DFT results

Task: estimate the MACE-MPA-0 (machine-learned potential) result for Ti3Ta3Al2C4 in P-3m1, No. 164 (biaxial ε∥ = -0.8%, (11-20) plane).
Answer: total energy per atom referenced to zero strain 2.113 meV per atom and average in-plane normal stress (+ tensile, − compressive) -3.322 GPa

Q: What does DFT-PBE give for Heusler Ru2FeSi?
A: The ⟨vF⟩ is 3.276 10⁵ m/s and the maximum local spin moment is 2.932 μB.
As measured, it has an ordered moment of 3.7 μB (Heusler, L21/B2, for Fe, 4.2 K).

Task: estimate the DFT-PBE result for TaNb3C4 in P-6m2 (+1.6% biaxial strain in the (0001) plane).
Answer: average volume per atom 13.6 Å^3/atom

Task: estimate the PBE+D3(BJ) result for MgZnTe2 in P3m1 (-1.6% biaxial strain in the (0001) plane).
Answer: average volume per atom 29.9 Å^3/atom